Simulation summary

Task: estimate the LAK on r2SCAN geometries result for an O atom (bonded to 1 Ga and 3 Zn; 2.64 Å from the defect) at an O vacancy holding one H (charge -1; as H on metal; the missing O was bonded to 1 In, 1 Ga and 2 Zn; nearest metals Zn at 1.8 Å, In at 2.0 Å, Ga at 2.2 Å, Zn at 2.3 Å and In at 3.4 Å) in amorphous InGaZnO4 cooled from the melt at 270 K/ps (remark: such values missed their lab check; a learned potential made the glass; it may ionize in a larger cell; metals trap two of the electrons, and in HSE06 such forms are almost never as stable as charge +1; includes a lasting rearrangement of the glass).
Answer: ¹⁷O quadrupolar coupling constant C_Q -2.08 MHz